First-principles data

At the PBE (216 sites) and PyCCE level, the NV⁻ center in diamond with 1.1% ¹³C shows an isotropic part of the ¹³C hyperfine tensor at C1 of 119 MHz, a mean number of nuclear memory spins per centre of 0.386, an inhomogeneous dephasing time T2* of 1.53 µs and a Hahn-echo coherence time T2 of 0.901 ms.

According to PBE (216 sites) and PyCCE, the NV⁻ center in 3C-SiC with 1.1% ¹³C and 4.7% ²⁹Si has an isotropic part of the ¹³C hyperfine tensor at C1 of 53.0 MHz, a mean number of nuclear memory spins per centre of 0.684 and an inhomogeneous dephasing time T2* of 0.570 µs.